wurtzite AlN (P63mc), C on N's site next to Mg on Al's site, charge +1, spin 1/2, about C1 symmetry, nucleus: Mg with 3 N at 1.99 to 2.05 Å and 1 C at 2.37 Å, part of the defect, 2.37 Å from the atom with the most spin; DD-PBE0 on HSE06 geometries (remark: this charge is never the stable one); quadrupole coupling eQVzz/h of ²⁵Mg: 16.0 MHz; net spin on the atom (in its Voronoi cell): 0.042 electrons